Simulation summary

Q: What does DFT-r2SCAN give for Ti impurity in Ta2C (space group P-3m1, #164) (chemical-potential range limited by precipitation of the pure elements or by vacancies forming spontaneously, without other compounds as competing phases) (remark: this method missed its lab check)?
A: The equilibrium Ea for Ta-vacancy-assisted diffusion from the ground-state site, Ta-rich is 8.75 eV and the equilibrium activation energy Q for diffusion via Ta vacancies in the C-rich limit, measured from its lowest-energy site is 7.65 eV.

Q: What does DFT-r2SCAN give for Al impurity in TaN (space group P-62m, #189) (chemical-potential range limited by precipitation of the pure elements or by vacancies forming spontaneously, without other compounds as competing phases) (remark: this method missed its lab check; may not be converged with the cell's size; this route is in doubt)?
A: The equilibrium Ea for Ta-vacancy-assisted diffusion from the ground-state site, Ta-rich is 6.83 eV and the equilibrium activation energy Q for diffusion via Ta vacancies in the N-rich limit, measured from its lowest-energy site is 4.13 eV.

Task: estimate the RPBE on r²SCAN geometries result for Cr impurity in TaSi2 (space group P6222, #180) (chemical-potential range limited by precipitation of the pure elements or by vacancies forming spontaneously, without other compounds as competing phases) (remark: the same calculation in r2SCAN missed its lab check; this route is in doubt).
Answer: equilibrium Ea for Ta-vacancy-assisted diffusion from the ground-state site, Ta-rich 8.38 eV and equilibrium activation energy Q for diffusion via Ta vacancies in the Si-rich limit, measured from its lowest-energy site 6.88 eV

Task: estimate the DFT-r2SCAN result for dissolved Sc in TaC (space group Fm-3m) (rich limits set by the pure elements or spontaneous vacancies, ignoring other compounds) (remark: this method missed its lab check; this route is in doubt).
Answer: equilibrium Ea for Ta-vacancy-assisted diffusion from the ground-state site, Ta-rich 8.30 eV and equilibrium activation energy Q for diffusion via Ta vacancies in the C-rich limit, measured from its lowest-energy site 7.67 eV